First-principles data

compound  symmetry  case  method  remark  result
ferroelectric orthorhombic hafnium(IV) oxide  -  O_i-Ti_Hf complex, lowest formation energy configuration for each q  DD-r²SCAN  not checked against measurements  V_rel (q = 0) 3.6 Å^3; slope of the defect formation energy versus biaxial strain in the (001) plane (tensile positive) for charge state 0 -6 meV/%; strain coefficient of the formation energy for uniaxial stress along [100], tension positive, charge state q = 0 -34 meV/%
4H-carborundum  -  O_C-As_Si complex, lowest formation energy configuration for each q  HSE06  not checked against measurements  relaxation volume of the defect with charge +2, electron chemical potential at the VBM 3.2 Å^3; relaxation volume ΔV_rel of the +2 charge state, Fermi energy at the conduction band edge 3.9 Å^3; strain derivative of the defect formation energy, dE_f/dε, for biaxial tension in the (001) plane, q = +2, EF at the VBM -202 meV/%; strain derivative of the defect formation energy for uniaxial stress along [100] (tensile strain positive), charge state +2, EF at the VBM, minimum over defect orientations -118 meV/%; max ∂E_form/∂ε for [100] uniaxial stress, tension positive, maximum taken over orientations, charge state q = +2, εF = VBM -3 meV/%
c-elemental silicon  -  Si_i-B_Si complex, lowest formation energy configuration for each q  r2SCAN  -  relaxation volume of the defect with charge +1, electron chemical potential at the VBM -3.6 Å^3; relaxation volume ΔV_rel of the +1 charge state, Fermi energy at the conduction band edge -6.4 Å^3; strain derivative of the defect formation energy, dE_f/dε, for biaxial tension in the (001) plane, q = +1, EF at the VBM 27 meV/%; strain derivative of the defect formation energy for uniaxial stress along [110] (tensile strain positive), charge state +1, EF at the VBM, minimum over defect orientations 4 meV/%; max ∂E_form/∂ε for [110] uniaxial stress, tension positive, maximum taken over orientations, charge state q = +1, εF = VBM 22 meV/%
C  Fd-3m  interstitial K, in the lowest form on its migration path  HSE06  a doubtful electronic state; the same calculation in r2SCAN missed its lab check  relaxation volume of the defect with charge +1, electron chemical potential at the VBM 17.7 Å^3; relaxation volume ΔV_rel of the +1 charge state, Fermi energy at the conduction band edge 18.6 Å^3
wurtzite AlN  P63mc  B on Al's site next to Mg on Al's site, in its lowest form at each charge  DD-r²SCAN  not checked against measurements  relaxation volume of the defect with charge +1, electron chemical potential at the VBM 1.7 Å^3; relaxation volume ΔV_rel of the +1 charge state, Fermi energy at the conduction band edge 8.7 Å^3; strain derivative of the defect formation energy, dE_f/dε, for biaxial tension in the (001) plane, q = +1, EF at the VBM -12 meV/%; strain derivative of the defect formation energy for uniaxial stress along [100] (tensile strain positive), charge state +1, EF at the VBM, minimum over defect orientations -36 meV/%; max ∂E_form/∂ε for [100] uniaxial stress, tension positive, maximum taken over orientations, charge state q = +1, εF = VBM 59 meV/%
β-trisilicon tetranitride  -  Hf_i, at the lowest point of the migration energy curve  HSE06  not checked against measurements  relaxation volume of the defect with charge +2, electron chemical potential at the VBM 4.9 Å^3; relaxation volume ΔV_rel of the +2 charge state, Fermi energy at the conduction band edge 9.3 Å^3
α-gallium mononitride  -  N_i-P_N complex, lowest formation energy configuration for each q  DD-r²SCAN  not checked against measurements  relaxation volume of the defect with charge +1, electron chemical potential at the VBM 18.0 Å^3; relaxation volume ΔV_rel of the +1 charge state, Fermi energy at the conduction band edge 24.0 Å^3; strain derivative of the defect formation energy, dE_f/dε, for biaxial tension in the (001) plane, q = +1, EF at the VBM -467 meV/%; strain derivative of the defect formation energy for uniaxial stress along [100] (tensile strain positive), charge state +1, EF at the VBM, minimum over defect orientations -210 meV/%; max ∂E_form/∂ε for [100] uniaxial stress, tension positive, maximum taken over orientations, charge state q = +1, εF = VBM -86 meV/%